Computed values

1. TaPtS4 (P2/m): r2SCAN density of electronic states g(E) within roughly 0.2 eV on either side of the Fermi level 0.530 states/eV per atom
2. W4Mo3 (I4/mmm), [110] axis strained uniaxially by -1%: r2SCAN+rVV10 theoretical bandgap 0.00 eV